Simulation summary

the aqueous cleavage of the Si-N bond of Si(OH)3-NHSiH3 (a cluster model of silicon nitride) by OH⁻, 2 further explicit waters, etchant at 1 mol/L, associative path by ωB97M-V/SMD//B3LYP-D4 (remark: this method missed its lab check; ωB97M-V's Si-N barriers are far below those from measured etch rates) → gas-phase electronic energy term in the Gibbs free energy barrier ΔG‡ at 25 °C 40.3 kJ/mol, continuum solvation component of the Gibbs free energy barrier at 25 °C 11.1 kJ/mol, vibrational zero-point term in the activation Gibbs energy at T = 25 °C -4.5 kJ/mol, thermal contribution to the activation enthalpy (excluding zero-point energy) at 25 °C -5.1 kJ/mol, activation entropy term −TΔS‡ at 25 °C 11.7 kJ/mol
the aqueous oxidation of the Si-H bond of SiH(SiH3)F-H (a cluster model of silicon) by H2O2, 3 further explicit waters, etchant at 1 mol/L, multistep oxidation by ωB97M-V/SMD//B3LYP-D4 (remark: this method missed its lab check) → gas-phase electronic energy term in the Gibbs free energy barrier ΔG‡ at 25 °C 20.2 kJ/mol, continuum solvation component of the Gibbs free energy barrier at 25 °C 37.5 kJ/mol, vibrational zero-point term in the activation Gibbs energy at T = 25 °C 0.2 kJ/mol, thermal contribution to the activation enthalpy (excluding zero-point energy) at 25 °C -3.7 kJ/mol, activation entropy term −TΔS‡ at 25 °C 57.9 kJ/mol
H3O⁺-mediated hydrolytic cleavage of the Si-O linkage in Si(OH)3-OSi(CH3)3, a cluster model for a silylated oxide or low-k dielectric film, in water, extra explicit waters: 3, etchant: 1 M, mechanism: associative by ωB97M-V/SMD//B3LYP-D4 (remark: this method missed its lab check; probably too high, as the hydronium must stay beside the bond) → gas-phase electronic energy term in the Gibbs free energy barrier ΔG‡ at 25 °C -42.5 kJ/mol, continuum solvation component of the Gibbs free energy barrier at 25 °C 61.8 kJ/mol, vibrational zero-point term in the activation Gibbs energy at T = 25 °C 8.8 kJ/mol, thermal contribution to the activation enthalpy (excluding zero-point energy) at 25 °C -6.1 kJ/mol, activation entropy term −TΔS‡ at 25 °C 67.3 kJ/mol
the aqueous cleavage of the Si-N bond of Si(NH2)F2-NHSiH3 (a cluster model of silicon nitride) by OH⁻ with N(CH3)4⁺, 3 further explicit waters, etchant at 1 mol/L, its parts already together, associative path by ωB97M-V/SMD//B3LYP-D4 (remark: this method missed its lab check; ωB97M-V's Si-N barriers are far below those from measured etch rates) → gas-phase electronic energy term in the Gibbs free energy barrier ΔG‡ at 25 °C 167.0 kJ/mol, continuum solvation component of the Gibbs free energy barrier at 25 °C -100.5 kJ/mol, vibrational zero-point term in the activation Gibbs energy at T = 25 °C -9.0 kJ/mol, thermal contribution to the activation enthalpy (excluding zero-point energy) at 25 °C -3.3 kJ/mol, activation entropy term −TΔS‡ at 25 °C 6.8 kJ/mol
aqueous cleavage of the Si-H bond of Si(OH)-H on an edge of a ten-atom cage cut from silicon and capped with H, as on a (100) face (a cluster model of silicon) by HF with H3O⁺, 3 more waters included explicitly, 1 mol dm⁻³ etchant with its components already associated, proceeds associatively by ωB97M-V/SMD//B3LYP-D4 (remark: this method missed its lab check) → gas-phase electronic energy term in the Gibbs free energy barrier ΔG‡ at 25 °C 22.8 kJ/mol, continuum solvation component of the Gibbs free energy barrier at 25 °C -4.7 kJ/mol, vibrational zero-point term in the activation Gibbs energy at T = 25 °C -0.2 kJ/mol, thermal contribution to the activation enthalpy (excluding zero-point energy) at 25 °C 2.3 kJ/mol, activation entropy term −TΔS‡ at 25 °C 52.7 kJ/mol
aqueous Ge-Si oxidation by CH3CO3H (SiGe cluster model: Ge(OH)F2-SiH3), 3 extra explicit H2O, [etchant] = 1 M, multistep oxidation pathway by ωB97M-V/SMD//B3LYP-D4 (remark: this method missed its lab check; B3LYP-D4 and ωB97M-V disagree, so the saddle may be misplaced; ωB97M-V's barriers for Ge and SiGe are far above those from measured etch rates) → gas-phase electronic energy term in the Gibbs free energy barrier ΔG‡ at 25 °C 56.4 kJ/mol, continuum solvation component of the Gibbs free energy barrier at 25 °C 17.6 kJ/mol, vibrational zero-point term in the activation Gibbs energy at T = 25 °C -7.6 kJ/mol, thermal contribution to the activation enthalpy (excluding zero-point energy) at 25 °C -2.7 kJ/mol, activation entropy term −TΔS‡ at 25 °C 4.3 kJ/mol